Formula, Space group, Method, Remark, Result
Cu2ZnGeTe3S, Cm, r2SCAN with spin–orbit coupling, "The undoped crystal's own electrons and holes change the coefficient by 10 μV/K or more up to 10¹⁹ per cm³ at 300 K, up to 10²⁰ at 600 K and up to 10²⁰ at 900 K, and the second set's often at heavier doping and lower temperature too. Those values, of which some even have their sign reversed, hang on the overlap, and on giving electrons and holes the same relaxation time. r2SCAN can close a real gap. HSE06 gives these bands a gap of 0.41 eV", "undoped Seebeck coefficient (best conducting, 300 K) 38 μV/K; undoped Seebeck coefficient (best conducting, 600 K) 26 μV/K; undoped Seebeck coefficient (best conducting, 900 K) 20 μV/K; undoped Seebeck coefficient (second, 300 K) 2 μV/K; undoped Seebeck coefficient (second, 600 K) 6 μV/K; undoped Seebeck coefficient (second, 900 K) -86 μV/K"
rhombohedral ZnYPO, R-3m, r2SCAN with spin–orbit coupling, -, undoped Seebeck coefficient (900 K) 157 μV/K
monoclinic Ir4Si5, P2_1/m, HSE06 with spin–orbit coupling, -, undoped Seebeck coefficient (300 K) -2 μV/K; undoped Seebeck coefficient (600 K) -3 μV/K; undoped Seebeck coefficient (900 K) -3 μV/K
trigonal YSiTe3, P-31m, HSE06 with spin–orbit coupling, -, "undoped Seebeck coefficient (a, 600 K) -310 μV/K; undoped Seebeck coefficient (a, 900 K) -267 μV/K; undoped Seebeck coefficient (c, 600 K) 821 μV/K; undoped Seebeck coefficient (c, 900 K) 689 μV/K"
tetragonal AgXe2F10P, I4/mcm, r2SCAN with spin–orbit coupling, -, "undoped Seebeck coefficient (a, 900 K) 112 μV/K; undoped Seebeck coefficient (c, 900 K) 682 μV/K"
monoclinic AgY2P2O, C2/m, r2SCAN with spin–orbit coupling, "The undoped crystal's own electrons and holes change the coefficient by 10 μV/K or more up to 10¹⁹ per cm³ at 300 K, up to 10²⁰ at 600 K and up to 10²⁰ at 900 K, and the second set's often at heavier doping and lower temperature too. Those values, of which some even have their sign reversed, hang on the gap, and on giving electrons and holes the same relaxation time. r2SCAN usually makes a gap too narrow. HSE06 gives these bands a gap of 0.35 eV", "undoped Seebeck coefficient (third, 300 K) 361 μV/K; undoped Seebeck coefficient (third, 600 K) 288 μV/K; undoped Seebeck coefficient (third, 900 K) 267 μV/K"
Sr3SbN, P63/mmc, r2SCAN with spin–orbit coupling, -, "undoped Seebeck coefficient (a, 600 K) -73 μV/K; undoped Seebeck coefficient (a, 900 K) -98 μV/K; undoped Seebeck coefficient (c, 600 K) 333 μV/K; undoped Seebeck coefficient (c, 900 K) 167 μV/K"
defect chalcopyrite zinc indium selenide, -, r2SCAN with spin–orbit coupling, -, undoped Seebeck coefficient (900 K) -526 μV/K